Simulation summary

## HfMgNiZn (F-43m, no. 216), (110)-oriented surface, 6.7 Å film
HISS+SOC results
remark: doubtful: it includes the strain energy of another functional's geometry
surface energy: 1.6 J/m^2

## ordered Cd0.5Zn0.5S (Pmn2_1, no. 31), (110)-oriented surface, 3.4 Å film
r2SCAN+rVV10+SOC results
calculated E_gap: 2.8 eV

## VPd14Ga (P4/mmm)
r2SCAN results
a-axis lattice constant: 5.520 Å
unit-cell parameter c: 7.714 Å

## V2MoO6 (P42/mnm), (100) surface, 9.3 Å film
r2SCAN results
magnetic moment: 0.3 μB/atom